DFT results

Q: What does r2SCAN+rVV10 give for a free-standing (01-11) film of 6 cation layers cut from hexagonal (P-3m1) La2O3 (2×1 slab with HF adsorbed on both sides, 5 per 55 Å² on each, indexed to a 3.9 × 3.9 × 6.1 Å cell) (remark: the same calculation in HSE06 missed its lab check; sensitive to the arrangement of H; the k-mesh can miss a band edge)?
A: The IE from the bulk valence band edge (two-face mean) is 6.01 eV.

Q: What does HSE06-D3(BJ)//r2SCAN+rVV10 with a CCSD(T) cluster correction give for the reaction N-H* + AlMe3 → N-AlMe2* + CH4 (first ligand exchange) on α-cristobalite SiO2(101) surface with 4.9 NH2/nm² (1.63 nm² supercell) (remark: not checked against measurements; the surface is metastable, as it has a lower form)?
A: The adsorption energy E_ads of the reactant (negative = exothermic) is -1.58 eV, the reaction energy from separated reactants to separated products is -1.57 eV, the pre-desorption reaction energy E_rxn (vs. separated reactants) is -1.78 eV and the desorption energy of the gas-phase product is 0.21 eV.

Task: estimate the GGA-PBEsol result for the step along [-12-10] on the (10-10) surface of Ru [P63/mmc] (unreconstructed, terrace ending in a close pair of planes, one layer high, from the vicinal (30-31) surface with terraces 12.7 Å wide, lowest-energy edge termination in PBEsol, whose least coordinated atom is Ru with 8 neighbours, for the Ru atom with 9 neighbours within 3.15 Å).
Answer: atomic shift from the bulk-truncated position perpendicular to the vicinal plane (positive toward the vacuum) -0.05 Å, average bond length change relative to bulk -0.8 % and occupied d-band center relative to the Fermi level -2.76 eV

Task: estimate the optB86b-vdW on r2SCAN geometries result for Mn on the N site in ZrN [Fm-3m] (remark: not checked against measurements).
Answer: heat of solution of manganese (references: bulk Mn, N2) 7.23 eV

Task: estimate the scalar-relativistic MP2 result for an isolated pair of neutral Rh and Lu atoms (lowest electronic state found, classical scattering by the repulsive part of the potential, by centre-of-mass energy) (remark: not checked against measurements; less sure, as one determinant describes the pair poorly; far from CCSD(T), as second order isn't enough).
Answer: transport cross-section σ_tr at E = 100 eV 4.59 Å² and transport cross-section σ_tr at E = 300 eV 3.14 Å²

Task: estimate the GGA-PBEsol result for Cu at the coincidence-site interface formed by Ru(0001) and low (α) quartz SiO2(0001) with O termination (solute coverage 1 atom per 0.82 nm², 13:4 coincidence cell, 13.9° rotation, SiO2 strained -0.9% and -0.9%) (remark: the same calculation in r2SCAN missed its lab check; an idealized interface, with no sites tried inside the SiO2; the fracture surfaces are metastable; the bare oxygen-rich face may have a lower form).
Answer: Rice-Wang strengthening energy per solute atom (positive = strengthening, negative = embrittling), solute remaining on the Ru surface 0.00 eV

Task: estimate the r²SCAN result for Ge on the Si site in beta-Si3N4 [P63/m] (charge -2, atom: N with 2 Si at 1.62 Å, 1.8 Å from the defect).
Answer: N Bader charge q (ground state) -2.23 e and Bader charge difference Δq of N (defective minus pristine crystal) 0.10 e

Task: estimate the r2SCAN molecular dynamics result for the recoil ejection of F from the surface of (2×1)-reconstructed Si(100) surface with one Cl per dimer atom, of which 6.8 per nm² are then replaced with F (fluorine at the very top of the slab, attached through 1 F–Si bond, recoiling perpendicularly outward, 0 K, 1.18 nm² cell) (remark: not checked against measurements).
Answer: estimated outward kinetic energy E_k retained by the fluorine atom after ejection by a recoil of 6.915 eV 0.18 eV and estimated outward kinetic energy E_k retained by the fluorine atom after ejection by a recoil of 8.307 eV 1.87 eV

Q: What does ωB97M-V//ωB97X-D3(BJ) give for the gas-phase dissociation Ru(OMe)2⁺ → Ru(OMe)⁺ + OCH3 (remark: not checked against measurements; a ground state's spin is unsure)?
A: The ΔE_diss(0 K) is 2.91 eV.

Task: estimate the PBE0-D3(BJ)//ωB97X-D3(BJ) result for the dissociation of an isolated IrO2I molecule into IrOI and O⁻ upon capture of a free electron (remark: not checked against measurements; includes a large, rough spin-orbit shift; a ground state's spin is unsure).
Answer: thermochemical threshold E_th(0 K) 3.73 eV

Task: estimate the rev-vdW-DF2 result for scission of the bond between Al and N(CH3)2 in Al(N(CH3)2)2(acac)* giving Al(N(CH3)2)(acac)* + N(CH3)2* on the Al/Ir-terminated IrAl(110) slab (acac: acetylacetonate).
Answer: length of the breaking Al-N bond in the transition state 2.56 Å, ν_imag of the transition state (magnitude, slab frozen) 101 1/cm, transition-state net Bader charge of the adsorbate -0.79 e and zero-point energy contribution to the forward activation barrier -0.07 eV

Q: What does LC-ωPBE-D3(BJ)/SMD//B3LYP-D4 give for the breaking of the Si-O bond in a cluster model of SiO2, Si(OSiH3)F2-OSiH3, on reaction with H2F3⁻ in the aqueous phase (associative pathway, 3 additional explicit waters, etchant concentration 1 mol/L) (remark: this method missed its lab check)?
A: The Gibbs free energy of the fourth transition state (Si-O bond cleavage) relative to the separated reactants at 25 °C is 22.8 kJ/mol and the ΔG(separated reactants → product complex) at 25 °C is 2.6 kJ/mol.